First-principles data

Formula, Space group, Case, Method, Remark, "Computed direct gap Eg,dir [eV]", measured
SrPSe₃(110) surface, P2₁/c, d_slab = 9.2 Å, HSE06, doubtful: the gap is so narrow that the bands may be crossed or inverted, 0.083, -
TaOI2, C2/m, "sheet, 2 layers", HISS, -, 2.371, -
LiBeAs, P6₃mc, -, EV93, -, 1.806, -
LaBiO₃, Pnma, -, PBEsol, -, 2.734, -
Mo₄S₅Se₂Te, Pm, -, HSE06+D3, -, 1.999, -
BaBi₂O₆(112̄0) surface, P3̄1m, d_slab = 5.6 Å, PBEsol, -, 1.176, "bulk BaBi2O6 (PbSb2O6 type, P-31m): band gap 1.93 eV"
CdZn₃S₃Te(010) surface, Cm, d_slab = 9.9 Å, HSE12s, -, 2.740, -
KZnSb, P6₃/mmc, -, HSE06, -, 1.245, -